At the anisotropic Eliashberg theory in PBEsol level, Cu1 Ge1 Zr4 (I422, tetragonal) shows a Tc (aniso. Eliashberg) of 4.1 K. At the anisotropic Eliashberg theory in PBEsol level, rock-salt PaAs shows a Tc (aniso. Eliashberg) of 0.0 K.